DFT results

Q: What does LAK on r²SCAN geometries give for an O atom (bonded to 3 In; 2.90 Å from the defect) at an O vacancy (charge +2; the missing O was bonded to 3 In and 1 Ga; nearest metals Ga at 2.1 Å, In at 2.3 Å, In at 2.6 Å, In at 2.6 Å and Ga at 3.3 Å) in low-density a-InGaZnO₄ (ρ = 5.53 g/cm³) (remark: such values missed their lab check; a learned potential made the glass; includes a lasting rearrangement of the glass)?
A: The ¹⁷O NMR quadrupolar coupling parameter C_Q is 3.67 MHz.